{"compound": "W/o-Hf₀.₅Zr₀.₅O₂/W stack in short circuit ((001)-oriented Pca2_1 film, (110)-oriented metal)", "system": "8 cation planes thick, ordered alloy, bcc W strained to fit the film, abrupt single-domain model, polarization counted from cubic fluorite, with Nb in place of all the outermost cations and 1/2 O added for each outermost cation at its top interface, polarized away from the top interface", "method": "PBEsol on r2SCAN+rVV10 geometries", "remark": "not checked against measurements", "out-of-plane electric field Ez inside the film (negative if antiparallel to P) [MV/cm]": 1.5}
{"compound": "a shorted capacitor of polar (Pca21) Hf0.5Zr0.5O2 (001) between Ti-ended TiN(111) electrodes", "system": "8 cation planes thick, ordered alloy, rock-salt TiN strained to fit the film, single domain, polarization counted from cubic fluorite, with Sn in place of all the outermost cations at its top interface, polarized away from the top interface", "method": "r2SCAN+rVV10", "remark": "not checked against measurements; an interface reacted; the film became distorted at an interface", "out-of-plane electric field Ez inside the film (negative if antiparallel to P) [MV/cm]": -11.0}